Compound; Symmetry; System; Functional; Remark; Result
cyclo[C(CH2CH3)CH2CH2CH2CH2] adsorbed on Rh(100); -; -; RPBE//rev-vdW-DF2; the same calculation in rev-vdW-DF2 missed its lab check; formation energy w.r.t. CH4(g) + H2(g) 6.91 eV
ZnTe (F-43m) with Sb on 3.12% of the Te sites (5.6×10²⁰ cm⁻³); -; periodic array of neutral dopants, at the undoped r2SCAN+rVV10 lattice, no spin-orbit coupling; LAK on r2SCAN geometries; not checked against measurements; "distance of EF below the VB edge 0.135 eV; depth of EF below the CB edge 2.167 eV"
α-cristobalite SiO2(101) surface with 4.9 single silanols/nm²; -; etch step (*O)3Si(CH3) + CF3(g) → (*O)3Si(CH2•) + CHF3(g) (CF3• taking H), lateral cell size: 1.63 nm²; transition-state theory on HSE06-D3(BJ)//r2SCAN+rVV10; "this method missed its lab check on barriers; a barrierless path may exist; semilocal DFT tends to lower or remove radicals' barriers"; "log₁₀ of the barrier-crossing rate (s⁻¹ per free site) from the gas phase at 25 °C and 1 Torr -3.1; log₁₀ of the barrier-crossing rate (s⁻¹ per free site) from the gas phase at 250 °C and 1 Torr -1.0; log₁₀ of the barrier-crossing rate (s⁻¹ per free site) from the gas phase at 600 °C and 1 Torr 0.4; common logarithm of the rate coefficient in s⁻¹ for crossing the barrier from the adsorbed state at 25 °C 4.2; common logarithm of the rate coefficient in s⁻¹ for crossing the barrier from the adsorbed state at 250 °C 7.4"
monoclinic HfO2; P21/c; Sr on Hf's site next to Ta on Hf's site, charge -2, spin 1/2, about C1 symmetry, nucleus: Hf with 7 O at 2.07 to 2.26 Å, 3.41 Å from the atom with the most spin; r2SCAN on HSE06 geometries; "hardly checked against measurements for such a metal; the isotropic part lacks core polarization"; "¹⁷⁷Hf isotropic hyperfine parameter a_iso 7.50 MHz; ¹⁷⁷Hf anisotropic hyperfine parameter b (A∥ = a + 2b) 0.39 MHz"
a 4-atom Fe cluster on monolayer 1T-HfS2; -; lowest heaped or upright form; r2SCAN+rVV10; -; "r_min(Fe-Fe) within the cluster 2.29 angstrom; shortest distance to a surface S atom 2.24 angstrom; Bader charge transfer from the cluster to the support (positive when the cluster loses electrons) 1.52 e; Hirshfeld net spin population N↑ − N↓ of the cluster 11.6 μB; E_adh (vs. isolated cluster at its as-adsorbed geometry, positive if bound) 5.69 eV"
SiClI adsorbed on tetragonal MoSi2(110) with mixed Mo/Si termination; -; -; rev-vdW-DF2; some starts fell apart, so it may be short-lived; "d_min(Cl–Mo), adsorbate Cl to surface Mo 2.48 angstrom; d_min(Si–Mo), adsorbate Si to surface Mo 3.09 angstrom; Cl-Si bond length of the adsorbed species 2.41 angstrom"
transition state for the gas-phase ligand-exchange reaction RuH3(O)F + SiH4 → RuH4(O) + SiH3F; -; reaction path with spin multiplicity 1; ωB97X-D3(BJ); -; "breaking ruthenium–fluorine bond distance 2.07 angstrom; Ru-F Mayer bond order (breaking bond) 0.35; breaking silicon–hydrogen bond distance 1.74 angstrom; Si-H Mayer bond order (breaking bond) 0.37; d(Ru–H) of the forming bond 1.73 angstrom; Mayer bond index for the forming Ru-H bond 0.48"
amorphous In-Ga-Zn oxide (In:Ga:Zn = 5:1:6); -; "Zn atom (neighbours O at 1.90, 1.97, 1.99 and 2.09 Å; nearest metal Ga at 2.93 Å; 3.14 Å from the defect) at interstitial H (charge +1; as a hydroxyl; nearest metals Zn at 2.4 Å, Ga at 2.6 Å, Zn at 2.6 Å, Zn at 2.7 Å and In at 2.8 Å)"; HSE06 on r2SCAN geometries; "such values missed their lab check; a learned potential made the glass"; "⁶⁷Zn quadrupole coupling C_Q (eQV_zz/h) 34.6 MHz; EFG asymmetry parameter η 0.65"
ZnTe; F-43m; Ga on Zn's site, charge +1, no free-carrier scattering, 1e20 defects/cm³; HSE06 (partly with r2SCAN force constants) + T-matrix and Boltzmann transport; "the same calculation in r2SCAN missed its lab check on dopants that give free carriers; the defect's scattering is probably a little low"; "phonon heat conductivity at a temperature of 200 K 26.6 W/mK; phonon heat conductivity at a temperature of 400 K 12.0 W/mK; phonon heat conductivity at a temperature of 600 K 7.23 W/mK"
otherwise clean, 2×1-reconstructed (001) face of silicon with rebonded steps of type SB; -; "reaction PH2* → PH* + H* (decomposition of an adsorbed fragment; the group's H moves to a surface Si atom that is three or more bonds from its site, and its P atom bonds to a surface Si atom that is bonded to its site) at two neighbouring rebonded atoms at a step's foot (Si-PH2 and Si-H), 4.73 nm² simulation cell"; r2SCAN+rVV10; "a bare dimer is flat rather than buckled in some state; the steps were kept buckled, though a level form with spins is lower in some methods"; "change in activation barrier due to zero-point energy -0.12 eV; ZPE correction to the reaction energy 0.01 eV"
hexagonal La2O3; P-3m1; Si on La's site next to Sr on La's site, charge 0, C1 but nearly Cs symmetry, atom: the defect's Si, with 4 O as neighbours; r2SCAN; -; "Einstein wavenumber ν̃_E in the stiffest direction with the remaining atoms held fixed 646 cm-1; Einstein-oscillator wavenumber ν̃_E for one atom vibrating along its second-stiffest axis in an otherwise rigid lattice 638 cm-1; ν̃_E (softest axis, all other atoms fixed) 584 cm-1"
amorphous phase of In-Ga-Zn-O with 1:1:2 cation stoichiometry; -; "In atom (neighbours O at 2.06, 2.08, 2.09, 2.19 and 2.41 Å; nearest metal Ga at 2.88 Å), defect-free, melt-quenched sample 8"; r2SCAN; "not checked against measurements; a learned potential made the glass"; initial-state chemical shift of the In 1s binding energy from its mean in the defect-free film 0.27 eV